Simulation summary

According to HSE, CaTiPbO5 (P-1) (remark: doubtful: it includes the strain energy of another functional's geometry) has an energy of mixing ΔE_mix (reference states: CaTi2O5 and CaPb2O5, both in space group P-1) of 56.76 meV/atom.